Computed values

[rev-vdW-DF2] O* on Co/Si-terminated CoSi(100): d_min(O–Si), adsorbate O to surface Si = 1.75 Å, d_min(O–Co), adsorbate O to surface Co = 1.97 Å
[r2SCAN + T-matrix and Boltzmann transport] beta-silicon nitride, Zn interstitial defect, charge +2, no free-carrier scattering, 1e20 defects/cm³, 300 K, relaxation-time approximation (remark: this method missed its lab check on dopants that give free carriers; the defect's scattering is probably a little low; this method makes the pure crystal's conductivity far too high; rough, as an atom is too loosely held to be harmonic): upper cutoff frequency for 50% of the cumulative phonon thermal conductivity = 4.9 THz, phonon MFP at 50% thermal conductivity accumulation = 160 nm